r2SCAN0 predicts that A15 Ti$_3$Au has a spin moment of titanium of 0.51 μB.